DFT results

[HISS] tetragonal CrAl4 intermetallic (I4/m, #87), (1 0 1) surface plane, 12.1 Å thick layer: DOS near E_F (about ±0.2 eV) = 0.346 states/eV per atom, DOS spin polarization near E_F = -7.20 %, largest local spin magnetic moment μ_spin = 3.658 μB
[PBEsol] CaPtAl (Pnma), (100) surface, 3.5 Å film (remark: doubtful): DOS near E_F (about ±0.2 eV) = 0.621 states/eV per atom
[vdW-DF3-opt1] tetragonal ordered SnSi1.5Ge1.5C (I-4m2, #119), (1 0 0) surface plane, 7.5 Å thick layer: DOS near E_F (about ±0.2 eV) = 0.296 states/eV per atom
[HSE12] tetragonal RhPd4Ni4 intermetallic (I4/mmm, #139), (1 0 0) surface plane, 7.9 Å thick layer (remark: doubtful: the cells may be in different spin or electronic states, so their differences needn't come from the stated change): DOS near E_F (about ±0.2 eV) = 0.181 states/eV per atom, DOS spin polarization near E_F = 8.64 %, largest local spin magnetic moment μ_spin = 1.531 μB
[PBEsol] Zr2CoGe2 (C2/m), (010) surface, 5.9 Å film: DOS near E_F (about ±0.2 eV) = 1.098 states/eV per atom
[HSEsol] orthorhombic CrZrTaC3 (chromium zirconium tantalum carbide) (Imm2, #44), (0 1 0) surface plane, 4.5 Å thick layer: DOS near E_F (about ±0.2 eV) = 0.100 states/eV per atom, DOS spin polarization near E_F = 38.32 %, largest local spin magnetic moment μ_spin = 2.638 μB
[r2SCAN+SOC] tetragonal TaZn8 intermetallic (I4/mmm, #139), (1 0 0) surface plane, 16.3 Å thick layer: DOS near E_F (about ±0.2 eV) = 0.349 states/eV per atom
[r2SCAN] Ag4Cu3 (I4/mmm): DOS near E_F (about ±0.2 eV) = 0.270 states/eV per atom
[HSE06] tetragonal MgNb2Rh3 intermetallic (P4/mmm, #123): DOS near E_F (about ±0.2 eV) = 0.677 states/eV per atom
[PBEsol] orthorhombic Au2AgIn2 intermetallic (Pmmn, #59), (1 0 0) surface plane, 9.2 Å thick layer: DOS near E_F (about ±0.2 eV) = 0.345 states/eV per atom
[r2SCAN+SOC] tetragonal Zr2AuAl2 intermetallic (P4/mbm, #127), (1 0 0) surface plane, 13.1 Å thick layer: DOS near E_F (about ±0.2 eV) = 0.479 states/eV per atom
[HSE06] CdCoOS, thin (100)-oriented layer, around 11 Å in thickness, indices relative to the ordered structure's axes: DOS near E_F (about ±0.2 eV) = 0.158 states/eV per atom, DOS spin polarization near E_F = -3.54 %, largest local spin magnetic moment μ_spin = 2.487 μB